formula  space group  theory  result
AlCa₃N₃  P2₁/c  DFT-r2SCAN  frequency-pressure slope of the highest phonon mode 6.9 cm-1/GPa; Grüneisen constant of the highest-frequency vibration 1.00; min. Grüneisen γ (modes ≥ 50 cm-1) 0.1; bulk modulus B 102 GPa
cesium sulfamate  P2₁/c  DFT-r2SCAN  static k value 5